First-principles data

Compound, Symmetry, System, Theory, Computed E_gap [eV]
Zn3S2Te, No. 156, -, hybrid DFT (HSE06), 1.3
tantalum vanadium silicide (TaVSi4), No. 8, -, rev-vdW-DF2, 0.0
ordered Hg0.5Zn0.5Te, No. 122, 4.5 GPa, N12, 0.5
HgAlSBr, P3m1, -, DD-RSH-CAM, 2.5